Simulation summary

r2SCAN run on Ti6MoRh5 [Cmmm] finished: shear modulus = 59 GPa, Young's modulus = 162 GPa
r2SCAN run on Hf2GeN [P6_3/mmc], sulfur at an interstitial site (S_i) (remark: with one Ge atom pushed out of its site, with the framework broken) finished: binding energy of one added S atom = -1.11 eV
r²SCAN+rVV10 run on YAg2 [I4/mmm], (112) slab finished: work function = 3.03 eV
HSE06 run on ZrTaN3 [Pnma] finished: magnetic moment = 0.00 μB per atom
r²SCAN+rVV10 run on Ba2PtGa [R3m], (0001) surface finished: surface energy = 0.26 J/m²
r²SCAN+rVV10 run on langasite-type Ba3Zn3(TeO6)(PO4)2, (10-10) slab finished: ionization energy = 5.65 eV
vdW-DF-cx run on rhombohedral Bi2Te3 finished: formation energy = -0.22 eV per atom; vs lab value: formation enthalpy -77.4 kJ/mol (298 K)
HSE06, as a correction to r²SCAN run on Bi2Al4O9 [Pbam], (010) slab (remark: about 0.3 eV less on a face of like energy) finished: electron affinity by HSE06 = 2.19 eV, ionisation energy by HSE06 at the most stable face = 6.38 eV